Calculated properties

Task: estimate the MN15-L result for hexagonal YGaO3 (space group #185).
Answer: calculated largest gap near E_F 3.755 eV and calculated energy separation between the highest filled and lowest empty states 3.755 eV

Q: What does SCAN+rVV10 give for Si2GeSn (space group #24)?
A: The calculated largest gap near E_F is 0.415 eV and the calculated energy separation between the highest filled and lowest empty states is 0.415 eV.

Task: estimate the DFT-HSE06 result for a gallium atom occupying a titanium lattice site (Ga_Ti) in CsNaTiO3 (space group #63) (substitution level 1/8).
Answer: calculated largest gap near E_F 3.372 eV, calculated energy separation between the highest filled and lowest empty states 1.657 eV, total spin magnetic moment of the cell 1 μ_B and largest local magnetic moment (spin contribution) 0.817 μ_B

Task: estimate the DFT-HSE06 result for In5Al2P7 (space group #1).
Answer: calculated largest gap near E_F 2.036 eV and calculated energy separation between the highest filled and lowest empty states 2.036 eV